First-principles data

EuO(OH) (R-3m) by r2SCAN => density 5.82 g/cm³, cohesive energy 4.91 eV/atom
MgIn2Se2S2 (R-3m) by r2SCAN => density 4.29 g/cm³, cohesive energy 3.49 eV/atom
intermetallic Zr2V3Mn (R-3m) by PBE => density 6.76 g/cm³, energy above competing phases -12 meV/atom, cohesive energy 5.51 eV/atom, states at Fermi level 1.27 per eV per atom
calcium lead oxide (Ca4PbO5) (P2_1/m), no spin by r2SCAN+rVV10 => density 5.15 g/cm³, cohesive energy 5.44 eV/atom
CrV2AsSe2 (Cmcm) by r2SCAN => density 6.01 g/cm³, energy above competing phases 46 meV/atom, cohesive energy 4.25 eV/atom, states at Fermi level 0.07 per eV per atom
Cs2CoO3 (Cm) by r2SCAN+U => density 4.53 g/cm³, energy above competing phases 114 meV/atom
potassium indium selenide (KInSe2) (R-3m) by r2SCAN+rVV10 => density 4.82 g/cm³, cohesive energy 3.31 eV/atom
Gd4O5Se (P-3m1) by r2SCAN => density 8.17 g/cm³, energy above competing phases 27 meV/atom, cohesive energy 6.78 eV/atom
barium lanthanum copper oxide (Ba2La2Cu4O9) (P4mm) by r2SCAN => density 6.48 g/cm³, cohesive energy 5.24 eV/atom, states at Fermi level 0.026 per eV per atom
copper iron oxide (CuFe2O6) (P312) by r2SCAN => density 5.45 g/cm³, energy above competing phases 143 meV/atom, cohesive energy 4.34 eV/atom
praseodymium palladium boride (Pr2Pd6B) (Fm-3m) by r2SCAN+rVV10 => density 10.12 g/cm³, energy above competing phases 10 meV/atom, states at Fermi level 1.22 per eV per atom
potassium copper chromium fluoride (KCuCrF6) (P4mm) by r2SCAN+U => density 3.56 g/cm³, energy above competing phases 35 meV/atom
barium europium bismuth oxide (Ba2Eu2Bi2O) (I4/mmm) by r2SCAN+rVV10 => density 7.38 g/cm³, energy above competing phases -59 meV/atom, cohesive energy 4.24 eV/atom, states at Fermi level 0.07 per eV per atom
lanthanum nickel iron oxide (La2NiFeO6) (C2/m) by r2SCAN+U => density 6.88 g/cm³, energy above competing phases 11 meV/atom, states at Fermi level 0.12 per eV per atom
sodium molybdenum oxide (NaMoO3) (P-1) by r2SCAN+U => density 4.35 g/cm³, energy above competing phases 74 meV/atom
RhO(OH) (P2_12_12_1) by r2SCAN+D4 => density 6.94 g/cm³
lithium chromium oxide (LiCrO2) (P3m1) by r2SCAN+U => density 4.00 g/cm³, energy above competing phases 44 meV/atom
Zr4GeSi (P4/nmm) by r2SCAN => density 6.47 g/cm³, energy above competing phases 101 meV/atom, cohesive energy 5.93 eV/atom, states at Fermi level 0.55 per eV per atom
TlAl(SO4)2 (R-3m) by r2SCAN => density 4.12 g/cm³, energy above competing phases 50 meV/atom, cohesive energy 4.67 eV/atom
AlOI (Pca2_1) by PBE => density 3.76 g/cm³, energy above competing phases 58 meV/atom, cohesive energy 4.52 eV/atom
GeSbI2 (R-3m) by r2SCAN+rVV10 => density 5.32 g/cm³, energy above competing phases 31 meV/atom, cohesive energy 2.66 eV/atom
aluminum vanadium oxide (AlVO4) (P6_422), no spin by r2SCAN => density 2.31 g/cm³, cohesive energy 6.08 eV/atom
cerium zirconium antimonide (CeZrSb) (I4/mmm) by r2SCAN => density 7.09 g/cm³, energy above competing phases 48 meV/atom, cohesive energy 4.96 eV/atom, states at Fermi level 0.83 per eV per atom
niobium manganese antimonide (NbMnSb) (F-43m) by r2SCAN => density 7.96 g/cm³, energy above competing phases 121 meV/atom, cohesive energy 4.22 eV/atom, states at Fermi level 0.34 per eV per atom